Calculated properties

1. CuSrSeF (No. 129), CB electrons: HSE06 + SOC Seebeck coefficient at 600 K (doping 1e+18 per cm³) -424 μV/K, Seebeck coefficient at 600 K (doping 1e+19 per cm³) -232 μV/K, Seebeck coefficient at 600 K (doping 1e+20 per cm³) -82 μV/K
2. DyP (Fm-3m), holes: hybrid DFT (HSE06) Seebeck coefficient at 900 K (doping 1e+18 per cm³) -13 μV/K, Seebeck coefficient at 900 K (doping 1e+19 per cm³) -12 μV/K, Seebeck coefficient at 900 K (doping 1e+20 per cm³) -7 μV/K, Seebeck coefficient at 900 K (doping 1e+21 per cm³) 39 μV/K
3. Co3NiBaO8 (No. 166): r²SCAN+U mean phonon frequency (Ba) 84 cm-1, mean phonon frequency (Ni) 266 cm-1, mean phonon frequency (Co) 351 cm-1, mean phonon frequency (O) 484 cm-1
4. AgBa2SbO6 (No. 87): r²SCAN + SOC (remark: The undoped crystal's own electrons and holes change the coefficient by 10 μV/K or more up to 10¹⁸ per cm³ at 600 K and up to 10²⁰ at 900 K, and the second set's often at heavier doping and lower temperature too. Those values, of which some even have their sign reversed, hang on the gap, and on giving electrons and holes the same relaxation time. r2SCAN usually makes a gap too narrow. HSE06 gives these bands a gap of 1.86 eV) undoped Seebeck coefficient with scattering by density of states (600 K) -436 μV/K, undoped Seebeck coefficient with scattering by density of states (900 K) -483 μV/K
5. Sc3LaS6 (No. 11), at 300 K: DFT (r2SCAN) frequency below which heat is carried (50%) 59 cm-1, frequency below which heat is carried (90%) 162 cm-1
6. orthorhombic trizirconium tetranitride: DFT (r2SCAN) strongest infrared line 250 cm-1, strongest infrared line's intensity 4721 km/mol, total infrared intensity 16967 km/mol, highest polar longitudinal frequency 760 cm-1
7. SnZn2GeP4 (No. 82), CB electrons: r²SCAN + SOC highest power factor over relaxation time (with a coefficient of at least 100 microvolt per K, 300 K) 14 ×10¹⁰ W/(m K² s)
8. AuLaO (No. 129), CB electrons: r²SCAN + SOC (remark: The undoped crystal's own electrons and holes change the coefficient by 10 μV/K or more up to 10¹⁹ per cm³ at 600 K and up to 10¹⁹ at 900 K, and the second set's often at heavier doping and lower temperature too. Those values hang on the gap, and on giving electrons and holes the same relaxation time. r2SCAN usually makes a gap too narrow. HSE06 gives these bands a gap of 0.34 eV) Seebeck coefficient at 600 K (doping 1e+18 per cm³) -306 μV/K, Seebeck coefficient at 600 K (doping 1e+19 per cm³) -384 μV/K, Seebeck coefficient at 600 K (doping 1e+20 per cm³) -199 μV/K, Seebeck coefficient at 600 K (doping 1e+21 per cm³) -37 μV/K
9. Y6Ge3S14 (No. 143), CB electrons: r²SCAN + SOC highest power factor over relaxation time (300 K) 9.2 ×10¹⁰ W/(m K² s), highest power factor over relaxation time (600 K) 15 ×10¹⁰ W/(m K² s), highest power factor over relaxation time (900 K) 19 ×10¹⁰ W/(m K² s)
10. Ge7Si25 (P1), electrons: HSE06 + SOC highest power factor over relaxation time (300 K) 15 ×10¹⁰ W/(m K² s), highest power factor over relaxation time (600 K) 40 ×10¹⁰ W/(m K² s), highest power factor over relaxation time (900 K) 67 ×10¹⁰ W/(m K² s)
11. Al2Fe3Mn (No. 65): DFT-PBEsol phonon-limited resistivity at 300 K 28.0 μΩ cm
12. GaCaB3O7 (No. 67), hole carriers: r²SCAN + SOC Seebeck coefficient at 600 K (doping 1e+18 per cm³) 745 μV/K, Seebeck coefficient at 600 K (doping 1e+19 per cm³) 548 μV/K, Seebeck coefficient at 600 K (doping 1e+20 per cm³) 354 μV/K, Seebeck coefficient at 600 K (doping 1e+21 per cm³) 181 μV/K
13. chalcopyrite copper aluminum selenide (No. 122): DFT (r2SCAN) rms displacement along one axis (Al, 0 K) 5.2 pm, rms displacement along one axis (Al, 300 K) 9.6 pm, rms displacement along one axis (Cu, 0 K) 5.4 pm, rms displacement along one axis (Cu, 300 K) 13.2 pm, rms displacement along one axis (Se, 0 K) 4.2 pm, rms displacement along one axis (Se, 300 K) 9.5 pm
14. BiCa3N (No. 194), at 300 K: r²SCAN+rVV10 lattice thermal conductivity (a) 2.7 W/(m K), lattice thermal conductivity (b) 2.7 W/(m K), lattice thermal conductivity (c) 11 W/(m K)
15. ScGeMoO6 (No. 102), at 600 K: r²SCAN+U lattice thermal conductivity within one 100 nm grain (a) 4.6 W/(m K), lattice thermal conductivity within one 100 nm grain (b) 4.6 W/(m K), lattice thermal conductivity within one 100 nm grain (c) 4.5 W/(m K)
16. RbEuSiS4 (P212121), at 300 K: r²SCAN+rVV10 frequency below which heat is carried (50%) 29 cm-1, frequency below which heat is carried (90%) 61 cm-1
17. MgCa2Li4Si2N6 (No. 12): DFT (r2SCAN) volume 10.7 Å³/atom
18. ZnCu2GeTe2S2 (No. 5): r²SCAN + SOC (remark: The undoped crystal's own electrons and holes change the coefficient by 10 μV/K or more up to 10¹⁹ per cm³ at 600 K and up to 10²⁰ at 900 K, and the second set's often at heavier doping and lower temperature too. Those values, of which some even have their sign reversed, hang on the gap, and on giving electrons and holes the same relaxation time. r2SCAN usually makes a gap too narrow. HSE06 gives these bands a gap of 0.93 eV) undoped conductivity over relaxation time (third, 300 K) 0.0020 ×10¹⁸ per Ω m s, undoped conductivity over relaxation time (third, 600 K) 0.17 ×10¹⁸ per Ω m s, undoped conductivity over relaxation time (third, 900 K) 0.96 ×10¹⁸ per Ω m s
19. Rb3MnO3 (P21/c), at 300 K: r²SCAN+U lattice thermal conductivity within one 100 nm grain (a) 0.85 W/(m K), lattice thermal conductivity within one 100 nm grain (b) 0.73 W/(m K), lattice thermal conductivity within one 100 nm grain (c) 1.0 W/(m K)
20. tetradymite-type Bi2Te2Se: r²SCAN+rVV10 and r²SCAN mean electronic permittivity 19.92
21. Mg3AsN (No. 127), hole carriers: HSE06 + SOC Seebeck coefficient at 600 K (doping 1e+18 per cm³) 553 μV/K, Seebeck coefficient at 600 K (doping 1e+19 per cm³) 358 μV/K, Seebeck coefficient at 600 K (doping 1e+20 per cm³) 183 μV/K, Seebeck coefficient at 600 K (doping 1e+21 per cm³) 82 μV/K
22. GaBi3O6 (No. 36), CB electrons: r²SCAN + SOC Seebeck coefficient at 600 K (doping 1e+18 per cm³) -638 μV/K, Seebeck coefficient at 600 K (doping 1e+19 per cm³) -440 μV/K, Seebeck coefficient at 600 K (doping 1e+20 per cm³) -249 μV/K, Seebeck coefficient at 600 K (doping 1e+21 per cm³) -86 μV/K
23. diyttrium tritelluride (No. 12): r²SCAN+rVV10 and r²SCAN strongest infrared line 133 cm-1, strongest infrared line's intensity 378 km/mol, total infrared intensity 1574 km/mol, highest polar longitudinal frequency 204 cm-1
24. Co2Tb2I (No. 194): DFT (r2SCAN) rms displacement at 298 K (Tb, c) 0.085 Å, rms displacement at 298 K (Tb, perpendicular to c) 0.096 Å, rms displacement at 298 K (Co, c) 0.120 Å, rms displacement at 298 K (Co, perpendicular to c) 0.080 Å, rms displacement at 298 K (I, c) 0.103 Å, rms displacement at 298 K (I, perpendicular to c) 0.104 Å